First-principles data

When Be4Si2O7(OH)2 (Cmc21) is measured, the bulk modulus is 70 GPa (bertrandite, single crystal, isothermal, static compression).
Q: What does revPBE+D3 give for Be4Si2O7(OH)2 (Cmc21, no. 36)?
A: The bulk modulus B_0 is 70 GPa.

In experiments on Mg1.75SiH0.5O4 (alloy, wadsleyite, Imma), the bulk modulus is 153 GPa (single crystal, hydrous; K0' fixed at 4, single-crystal X-ray diffraction).
Task: estimate the HSEsol result for Mg7Si4O14(OH)2 (C2, no. 5).
Answer: bulk modulus B_0 151 GPa